Computed values

Calculations on the (11-20) surface of Pb3Sn2Se5 [R-3m] (8.5 Å film) with LDA yield an ionization energy of 4.7 eV.

With HSE06, we obtain for Pb2CdSeTe2(110) [C2/m] (8.3 Å film) an ionization energy of 5.1 eV.

With N12-SX, we obtain for a freestanding sheet of ZrBrCl [R3m] (1 layer) (remark: doubtful) an ionization energy of 4.2 eV.

Calculations on a (010)-oriented surface of BeCdHgTe3 (beryllium cadmium mercury telluride) [Cm] (10.9 Å film) with r²SCAN yield an ionization energy of 5.4 eV.

Calculations on a (100)-oriented surface of Cu2InAlS4 (copper indium aluminum sulfide) [I-42m] (13.5 Å film) with vdW-DF3-opt1 yield an ionization energy of 4.9 eV.

Calculations on a (010)-oriented surface of NbCuTe2 (niobium copper telluride) [P21/m] (7.5 Å film) with HSE06 yield an ionization energy of 5.0 eV.

With HSE06, we obtain for a (100)-oriented film of SrInAlTe4 (strontium indium aluminum telluride) (about 12 Å thick (on the ordered crystal's own axes), with S for the outermost Te) an ionization energy of 5.8 eV.

With rVV10, we obtain for a sheet of SiTe [Cmc21] (2 layers) an ionization energy of 4.6 eV.

With r²SCAN, we obtain for a (101)-oriented surface of Ta2NbO6 (tantalum niobium oxide) [P42/mnm] (8.6 Å film) an ionization energy of 5.0 eV.

With r2SCAN+D3(BJ)-ATM, we obtain for Sc4CSn2(001) [I4/mmm] (7.4 Å film) an ionization energy of 3.9 eV.

Calculations on ZnInNO(100) [Pca21] (8.8 Å film) with PBEsol yield an ionization energy of 5.5 eV.

Calculations on a freestanding sheet of Ga2SeS [Cm] (1 layer) with PBEsol+D3(BJ) (remark: doubtful) yield an ionization energy of 5.9 eV.